At the DFT-r2SCAN level, Ga3 Ru1 Sc2 [P6_3/mmc] shows a shortest Ru–Ga bond length of 2.60 Å and a shortest Sc–Ga bond length of 2.97 Å. At the r2SCAN+rVV10 level, I3 Tl1 [Pnma] shows a nearest-neighbour spacing d(I–I) of 2.86 Å and a shortest Tl–I bond length of 3.56 Å. According to DFT-r2SCAN, Rh1 Sb1 Sr4 [C2/c] has a shortest Sr–Rh bond length of 3.05 Å and a shortest Sr–Sb bond length of 3.42 Å. At the DFT-r2SCAN level, Fe4 Pd15 Te1 [P4/mmm] shows a shortest Fe–Pd bond length of 2.71 Å, a nearest-neighbour spacing d(Pd–Pd) of 2.72 Å and a shortest Pd–Te bond length of 2.76 Å. At the DFT-r2SCAN level, C3 Cl5 Y6 [C2/m] shows a shortest Y–C bond length of 2.42 Å and a shortest Y–Cl bond length of 2.67 Å. According to DFT-r2SCAN, Ca3 Pd3 Zn2 [Cmcm] has a shortest Pd–Zn bond length of 2.54 Å and a shortest Ca–Pd bond length of 3.02 Å. At the r2SCAN+rVV10 level, C9H10N4O2 [P-1] shows a shortest H–N bond length of 1.02 Å, a shortest C–H bond length of 1.08 Å, a shortest C–N bond length of 1.16 Å, a shortest O–N bond length of 1.23 Å and a nearest-neighbour spacing d(C–C) of 1.38 Å. According to DFT-r2SCAN, In5 Mg6 Sn1 [Immm] has a shortest Mg–In bond length of 3.13 Å and a shortest Mg–Sn bond length of 3.15 Å. According to DFT-r2SCAN, Ba3 Mg1 Sr1 [Pm-3m] has a shortest Ba–Mg bond length of 3.90 Å, a nearest-neighbour spacing d(Ba–Ba) of 4.13 Å and a shortest Ba–Sr bond length of 4.20 Å. At the DFT-r2SCAN level, Mn8 Mo3 Nb1 [P3m1] shows a nearest-neighbour spacing d(Mn–Mn) of 2.38 Å, a nearest-neighbour spacing d(Mo–Mo) of 2.76 Å and a shortest Nb–Mo bond length of 2.82 Å. According to DFT-r2SCAN, Cu1 P2 Pd8 [C2/m] has a shortest Pd–P bond length of 2.33 Å and a shortest Pd–Cu bond length of 2.57 Å. According to r2SCAN+U+rVV10, CsCu2MoBr8 [C2/m] has a shortest Cu–Br bond length of 2.29 Å, a shortest Mo–Br bond length of 2.60 Å and a shortest Cs–Br bond length of 3.61 Å.